DFT results

crystal; system; method; remark; result
isolated neutral P–Ba atom pair; lowest electronic state found, the interaction energy over the bare nuclei's repulsion; scalar-relativistic r2SCAN; not checked against measurements; "screening function at an interatomic distance of 1.2 Å 0.00751; screening function at an interatomic distance of 1.3 Å 0.00548; screening function at an interatomic distance of 1.4 Å 0.00388; screening function at an interatomic distance of 1.5 Å 0.00269; screening function at an interatomic distance of 1.6 Å 0.00182; screening function at an interatomic distance of 1.8 Å 0.000693"
isolated neutral Nb–W atom pair; lowest electronic state found, the interaction energy over the bare nuclei's repulsion; scalar-relativistic r2SCAN; not checked against measurements; "screening function at an interatomic distance of 0.35 Å 0.0815; screening function at an interatomic distance of 0.4 Å 0.0639; screening function at an interatomic distance of 0.45 Å 0.0504; screening function at an interatomic distance of 0.5 Å 0.0394; screening function at an interatomic distance of 0.6 Å 0.0249; screening function at an interatomic distance of 0.7 Å 0.0165"
isolated neutral Ne–Cl atom pair; lowest electronic state found, the interaction energy over the bare nuclei's repulsion; scalar-relativistic r2SCAN; not checked against measurements; "screening function at an interatomic distance of 1.5 Å 0.00380; screening function at an interatomic distance of 1.6 Å 0.00279; screening function at an interatomic distance of 1.8 Å 0.00142; screening function at an interatomic distance of 2 Å 0.000681; screening function at an interatomic distance of 2.2 Å 0.000302; screening function at an interatomic distance of 2.4 Å 0.000118"
isolated neutral Tc–Ba atom pair; lowest electronic state found, the interaction energy over the bare nuclei's repulsion; scalar-relativistic r2SCAN; "not checked against measurements; r2SCAN's free Tc atom has a configuration that isn't the lowest in CCSD(T)"; "screening function at an interatomic distance of 1.8 Å 0.000204; screening function at an interatomic distance of 2 Å -9.59e-06; screening function at an interatomic distance of 2.2 Å -9.87e-05"
an isolated pair of neutral Sr and Au atoms; lowest electronic state found, the interaction energy over the bare nuclei's repulsion; scalar-relativistic r2SCAN; not checked against measurements; "screening function at an interatomic distance of 0.8 Å 0.0123; screening function at an interatomic distance of 0.9 Å 0.00840; screening function at an interatomic distance of 1 Å 0.00578; screening function at an interatomic distance of 1.1 Å 0.00400; screening function at an interatomic distance of 1.2 Å 0.00279; screening function at an interatomic distance of 1.3 Å 0.00195"
isolated neutral Ga–Pb atom pair; lowest electronic state found, the interaction energy over the bare nuclei's repulsion; scalar-relativistic r2SCAN; "not checked against measurements; lacks spin-orbit coupling, which matters here"; "screening function at an interatomic distance of 1.8 Å 0.000241; screening function at an interatomic distance of 2 Å 5.75e-05; screening function at an interatomic distance of 2.2 Å -5.73e-05; screening function at an interatomic distance of 2.4 Å -0.000122"
isolated neutral H–Br atom pair; lowest electronic state found, the interaction energy over the bare nuclei's repulsion; scalar-relativistic r2SCAN; not checked against measurements; "screening function at an interatomic distance of 0.05 Å 0.673; screening function at an interatomic distance of 0.07 Å 0.591; screening function at an interatomic distance of 0.1 Å 0.495; screening function at an interatomic distance of 0.125 Å 0.432; screening function at an interatomic distance of 0.15 Å 0.377; screening function at an interatomic distance of 0.2 Å 0.288"
isolated neutral Cl–Fe atom pair; lowest electronic state found, the interaction energy over the bare nuclei's repulsion; scalar-relativistic r2SCAN; not checked against measurements; "screening function at an interatomic distance of 0.5 Å 0.0677; screening function at an interatomic distance of 0.6 Å 0.0471; screening function at an interatomic distance of 0.7 Å 0.0311; screening function at an interatomic distance of 0.8 Å 0.0201; screening function at an interatomic distance of 0.9 Å 0.0135; screening function at an interatomic distance of 1 Å 0.00939"
isolated neutral Cl–Nb atom pair; lowest electronic state found, the interaction energy over the bare nuclei's repulsion; scalar-relativistic r2SCAN; not checked against measurements; "screening function at an interatomic distance of 0.6 Å 0.0444; screening function at an interatomic distance of 0.7 Å 0.0321; screening function at an interatomic distance of 0.8 Å 0.0234; screening function at an interatomic distance of 0.9 Å 0.0167; screening function at an interatomic distance of 1 Å 0.0118; screening function at an interatomic distance of 1.1 Å 0.00839"
an isolated pair of neutral As and Sr atoms; lowest electronic state found, the interaction energy over the bare nuclei's repulsion; scalar-relativistic r2SCAN; not checked against measurements; "screening function at an interatomic distance of 2.2 Å -1.47e-05; screening function at an interatomic distance of 2.4 Å -0.000122"
isolated neutral F–S atom pair; lowest electronic state found, the interaction energy over the bare nuclei's repulsion; scalar-relativistic r2SCAN; not checked against measurements; "screening function at an interatomic distance of 0.35 Å 0.161; screening function at an interatomic distance of 0.4 Å 0.132; screening function at an interatomic distance of 0.45 Å 0.111; screening function at an interatomic distance of 0.5 Å 0.0946; screening function at an interatomic distance of 0.6 Å 0.0688; screening function at an interatomic distance of 0.7 Å 0.0447"
isolated neutral C–Fe atom pair; lowest electronic state found, the interaction energy over the bare nuclei's repulsion; scalar-relativistic r2SCAN; not checked against measurements; "screening function at an interatomic distance of 0.1 Å 0.495; screening function at an interatomic distance of 0.125 Å 0.431; screening function at an interatomic distance of 0.15 Å 0.377; screening function at an interatomic distance of 0.2 Å 0.288; screening function at an interatomic distance of 0.25 Å 0.222; screening function at an interatomic distance of 0.3 Å 0.174"
isolated neutral Lu–Bi atom pair; lowest electronic state found, the interaction energy over the bare nuclei's repulsion; scalar-relativistic r2SCAN; "not checked against measurements; lacks spin-orbit coupling, which matters here"; "screening function at an interatomic distance of 2 Å 9.79e-05; screening function at an interatomic distance of 2.2 Å 6.53e-06; screening function at an interatomic distance of 2.4 Å -4.04e-05; screening function at an interatomic distance of 2.6 Å -5.87e-05"
isolated neutral Pd–Te atom pair; lowest electronic state found, the interaction energy over the bare nuclei's repulsion; scalar-relativistic r2SCAN; not checked against measurements; "screening function at an interatomic distance of 1.4 Å 0.00177; screening function at an interatomic distance of 1.5 Å 0.00115; screening function at an interatomic distance of 1.6 Å 0.000722; screening function at an interatomic distance of 1.8 Å 0.000203; screening function at an interatomic distance of 2 Å -4.93e-05; screening function at an interatomic distance of 2.2 Å -0.000161"
isolated neutral Rh–W atom pair; lowest electronic state found, the interaction energy over the bare nuclei's repulsion; scalar-relativistic r2SCAN; "not checked against measurements; lacks spin-orbit coupling, which matters here"; "screening function at an interatomic distance of 1.8 Å -4.83e-05; screening function at an interatomic distance of 2 Å -0.000132"
isolated neutral Ca–Ba atom pair; lowest electronic state found, the interaction energy over the bare nuclei's repulsion; scalar-relativistic r2SCAN; not checked against measurements; "screening function at an interatomic distance of 0.25 Å 0.175; screening function at an interatomic distance of 0.3 Å 0.135; screening function at an interatomic distance of 0.35 Å 0.106; screening function at an interatomic distance of 0.4 Å 0.0856; screening function at an interatomic distance of 0.45 Å 0.0703; screening function at an interatomic distance of 0.5 Å 0.0581"
isolated neutral H–Bi atom pair; lowest electronic state found, the interaction energy over the bare nuclei's repulsion; scalar-relativistic r2SCAN; "not checked against measurements; lacks spin-orbit coupling, which matters here"; "screening function at an interatomic distance of 1.1 Å 0.00587; screening function at an interatomic distance of 1.2 Å 0.00292; screening function at an interatomic distance of 1.3 Å 0.000715; screening function at an interatomic distance of 1.4 Å -0.000904; screening function at an interatomic distance of 1.5 Å -0.00206"
isolated neutral Sn–La atom pair; lowest electronic state found, the interaction energy over the bare nuclei's repulsion; scalar-relativistic r2SCAN; "not checked against measurements; r2SCAN's free La atom has a configuration that isn't the lowest in CCSD(T)"; "screening function at an interatomic distance of 1.2 Å 0.00401; screening function at an interatomic distance of 1.3 Å 0.00300; screening function at an interatomic distance of 1.4 Å 0.00225; screening function at an interatomic distance of 1.5 Å 0.00167; screening function at an interatomic distance of 1.6 Å 0.00122; screening function at an interatomic distance of 1.8 Å 0.000607"
isolated neutral Sb–Tl atom pair; lowest electronic state found, the interaction energy over the bare nuclei's repulsion; scalar-relativistic r2SCAN; "not checked against measurements; lacks spin-orbit coupling, which matters here"; "screening function at an interatomic distance of 2 Å 0.000125; screening function at an interatomic distance of 2.2 Å 2.84e-05; screening function at an interatomic distance of 2.4 Å -2.96e-05; screening function at an interatomic distance of 2.6 Å -5.68e-05"
an isolated pair of neutral Fe and In atoms; lowest electronic state found, the interaction energy over the bare nuclei's repulsion; scalar-relativistic r2SCAN; not checked against measurements; "screening function at an interatomic distance of 0.3 Å 0.133; screening function at an interatomic distance of 0.35 Å 0.104; screening function at an interatomic distance of 0.4 Å 0.0831; screening function at an interatomic distance of 0.45 Å 0.0674; screening function at an interatomic distance of 0.5 Å 0.0548; screening function at an interatomic distance of 0.6 Å 0.0349"
an isolated pair of neutral Sr and Hf atoms; lowest electronic state found, the interaction energy over the bare nuclei's repulsion; scalar-relativistic r2SCAN; not checked against measurements; "screening function at an interatomic distance of 0.35 Å 0.0824; screening function at an interatomic distance of 0.4 Å 0.0645; screening function at an interatomic distance of 0.45 Å 0.0511; screening function at an interatomic distance of 0.5 Å 0.0406; screening function at an interatomic distance of 0.6 Å 0.0255; screening function at an interatomic distance of 0.7 Å 0.0167"
isolated neutral Na–Re atom pair; lowest electronic state found, the interaction energy over the bare nuclei's repulsion; scalar-relativistic r2SCAN; not checked against measurements; "screening function at an interatomic distance of 0.6 Å 0.0331; screening function at an interatomic distance of 0.7 Å 0.0222; screening function at an interatomic distance of 0.8 Å 0.0156"
isolated neutral Cu–Re atom pair; lowest electronic state found, the interaction energy over the bare nuclei's repulsion; scalar-relativistic r2SCAN; not checked against measurements; "screening function at an interatomic distance of 0.8 Å 0.0107; screening function at an interatomic distance of 0.9 Å 0.00710"
isolated neutral Cl–Tc atom pair; lowest electronic state found, the interaction energy over the bare nuclei's repulsion; scalar-relativistic r2SCAN; not checked against measurements; "screening function at an interatomic distance of 0.25 Å 0.188; screening function at an interatomic distance of 0.3 Å 0.149; screening function at an interatomic distance of 0.35 Å 0.121; screening function at an interatomic distance of 0.4 Å 0.0967; screening function at an interatomic distance of 0.45 Å 0.0776; screening function at an interatomic distance of 0.5 Å 0.0633"
an isolated pair of neutral C and V atoms; lowest electronic state found, the interaction energy over the bare nuclei's repulsion; scalar-relativistic r2SCAN; not checked against measurements; "screening function at an interatomic distance of 0.35 Å 0.151; screening function at an interatomic distance of 0.4 Å 0.124; screening function at an interatomic distance of 0.45 Å 0.104; screening function at an interatomic distance of 0.5 Å 0.0862"
an isolated pair of neutral Al and Te atoms; lowest electronic state found, the interaction energy over the bare nuclei's repulsion; scalar-relativistic r2SCAN; not checked against measurements; "screening function at an interatomic distance of 0.2 Å 0.242; screening function at an interatomic distance of 0.25 Å 0.187; screening function at an interatomic distance of 0.3 Å 0.149; screening function at an interatomic distance of 0.35 Å 0.121; screening function at an interatomic distance of 0.4 Å 0.0979; screening function at an interatomic distance of 0.45 Å 0.0797"
an isolated pair of neutral Cr and Xe atoms; lowest electronic state found, the interaction energy over the bare nuclei's repulsion; scalar-relativistic r2SCAN; not checked against measurements; "screening function at an interatomic distance of 2.2 Å 0.000233; screening function at an interatomic distance of 2.4 Å 0.000117; screening function at an interatomic distance of 2.6 Å 5.72e-05; screening function at an interatomic distance of 2.8 Å 2.71e-05; screening function at an interatomic distance of 3 Å 1.15e-05; screening function at an interatomic distance of 3.25 Å 1.93e-06"
isolated neutral Cl–Pd atom pair; lowest electronic state found, the interaction energy over the bare nuclei's repulsion; scalar-relativistic r2SCAN; not checked against measurements; screening function at an interatomic distance of 2 Å -0.000493
isolated neutral H–Fe atom pair; lowest electronic state found, the interaction energy over the bare nuclei's repulsion; scalar-relativistic r2SCAN; not checked against measurements; "screening function at an interatomic distance of 0.25 Å 0.263; screening function at an interatomic distance of 0.3 Å 0.208; screening function at an interatomic distance of 0.35 Å 0.163; screening function at an interatomic distance of 0.4 Å 0.129; screening function at an interatomic distance of 0.45 Å 0.103; screening function at an interatomic distance of 0.5 Å 0.0823"
an isolated pair of neutral N and Sc atoms; lowest electronic state found, the interaction energy over the bare nuclei's repulsion; scalar-relativistic r2SCAN; not checked against measurements; "screening function at an interatomic distance of 0.1 Å 0.509; screening function at an interatomic distance of 0.125 Å 0.446; screening function at an interatomic distance of 0.15 Å 0.395; screening function at an interatomic distance of 0.2 Å 0.309; screening function at an interatomic distance of 0.25 Å 0.242; screening function at an interatomic distance of 0.3 Å 0.192"
isolated neutral Xe–Re atom pair; lowest electronic state found, the interaction energy over the bare nuclei's repulsion; scalar-relativistic r2SCAN; "not checked against measurements; lacks spin-orbit coupling, which matters here"; "screening function at an interatomic distance of 2 Å 0.000226; screening function at an interatomic distance of 2.2 Å 0.000123; screening function at an interatomic distance of 2.4 Å 6.81e-05; screening function at an interatomic distance of 2.6 Å 4.01e-05; screening function at an interatomic distance of 2.8 Å 2.47e-05; screening function at an interatomic distance of 3 Å 1.55e-05"
isolated neutral Mn–Os atom pair; lowest electronic state found, the interaction energy over the bare nuclei's repulsion; scalar-relativistic r2SCAN; not checked against measurements; "screening function at an interatomic distance of 0.7 Å 0.0179; screening function at an interatomic distance of 0.8 Å 0.0114; screening function at an interatomic distance of 0.9 Å 0.00735"